First-principles data

the reaction MoH2Cp2* → MoH2(cyclo[CCHCHCHCH])(Cp)* + H* on Mo(110) precovered with 1.7 (Cp) per nm² (1.75 nm² cell) was studied in harmonic transition-state theory on RPBE//rev-vdW-DF2 (remark: an adsorbate's ring lies on the surface, and has nearly left its metal; may be too fast, as any rise to the separated fragments isn't counted), where its log10 of the forward rate constant in s⁻¹ (200 °C) equals 3.8, its log10 of the forward rate constant in s⁻¹ (300 °C) equals 5.4 and its log10 of the forward rate constant in s⁻¹ (400 °C) equals 6.5.
Within harmonic transition-state theory on RPBE//rev-vdW-DF2, the reaction IrCp(CO)2* + H* → Ir(CO)2* + CpH* on Ir(211) precovered with 5.5 H per nm² (1.82 nm² cell) (remark: an adsorbate's ring lies on the surface, and has nearly left its metal; the barrier may be too low, as DFT didn't follow the whole path; only an estimate, as no saddle converged; may be too fast, as any rise to the separated fragments isn't counted) is found to have a log10 of the forward rate constant in s⁻¹ (200 °C, per site at unit coverages) of 2.7, a log10 of the forward rate constant in s⁻¹ (300 °C, per site at unit coverages) of 4.6 and a log10 of the forward rate constant in s⁻¹ (400 °C, per site at unit coverages) of 6.0.
the elementary step CH₃OH* → CH₃O* + H* on the Ru(101̄5) surface precovered by 1.2 chd nm⁻² (1.69 nm² cell, chd: 1,3-cyclohexadiene) was studied in harmonic transition-state theory on rev-vdW-DF2 (remark: this method missed its lab check on clean surfaces' barriers), where its log10 of the forward rate constant in s⁻¹ (200 °C) equals 9.0, its log10 of the forward rate constant in s⁻¹ (300 °C) equals 9.7, its log10 of the forward rate constant in s⁻¹ (400 °C) equals 10.2 and its log10 of the backward rate constant in s⁻¹ (300 °C, per site at unit coverages) equals 1.1.
Within harmonic transition-state theory on rev-vdW-DF2, the reaction Co(cyclo[C(CHCH3)CHCHCHCH])* → Co* + cyclo[C(CHCH3)CHCHCHCH]* on Co/Si-terminated CoSi2(110) (remark: this method missed its lab check on barriers; the surface itself rearranges) is found to have a log10 of the forward rate constant in s⁻¹ (200 °C) of 7.5, a log10 of the forward rate constant in s⁻¹ (300 °C) of 8.8 and a log10 of the forward rate constant in s⁻¹ (400 °C) of 9.6.
Within harmonic transition-state theory on optB88-vdW//rev-vdW-DF2, the reaction N2H4* + Cl* → NH2NH* + HCl* on Rh(100) (remark: the same calculation in rev-vdW-DF2 missed its lab check on barriers; only an estimate, as no saddle converged; a reactant or product has no intact minimum) is found to have a log10 of the forward rate constant in s⁻¹ (200 °C, per site at unit coverages) of -2.7, a log10 of the forward rate constant in s⁻¹ (300 °C, per site at unit coverages) of 0.1 and a log10 of the forward rate constant in s⁻¹ (400 °C, per site at unit coverages) of 2.0.